Simulation summary

a-SiO2 surface at a coverage of 4.1 OH/nm², band of the rock of CH3 bonded to C (mixed with the C-C stretch of CH3 bonded to C; one mode per cell) at the reacting site before the step (O)2Hf(NEtMe)2* + H2O → (O)2Hf(NEtMe)(OH)* + HNEtMe (earlier: Hf(NEtMe)4 binds at O-H and loses NEtMe as HNEtMe, then the grafted group loses NEtMe as HNEtMe to another O-H), cell area 1.5 nm² by DFT-PBEsol (remark: not checked against measurements; one small patch, and a learned potential made the glass) → infrared intensity (per cell, field normal to the surface) 11 km/mol